LuTe2 in Pnnm by r²SCAN => net magnetic moment 0.00 μB/atom
BaHf12S8 in P2_1/m, #11 by r²SCAN => net magnetic moment 0.00 μB/atom
C12As4N12BrF31 in P1, #1 by HSE06+D3 => net magnetic moment 0.00 μB/atom
Cu4Al4Si7Se18 in C2, #5 by r²SCAN+rVV10 => net magnetic moment 0.00 μB/atom
Sr2P7Br in P2_13, #198 by r²SCAN => net magnetic moment 0.00 μB/atom
SmCoGe2 in Cmcm, #63 by r²SCAN (remark: 4f moments left out; the magnetic order is undecided) => net magnetic moment 0.20 μB/atom
zinc ferrite in R-3, #148 by r²SCAN+U => net magnetic moment 0.00 μB/atom
Zr2N2Po in P2_1/m, #11 by r²SCAN+rVV10 => net magnetic moment 0.00 μB/atom
BeThO3 in Pm-3m, #221 by r²SCAN => net magnetic moment 0.00 μB/atom
KCo2S2 in I4/mmm, #139 by r²SCAN (remark: the magnetic order is undecided) => net magnetic moment 0.00 μB/atom
RbCuSe in Cmcm, #63 by r²SCAN+rVV10 => net magnetic moment 0.00 μB/atom
Bi2ZnV2O9 in Cmc2_1, #36 by r²SCAN+rVV10 => net magnetic moment 0.00 μB/atom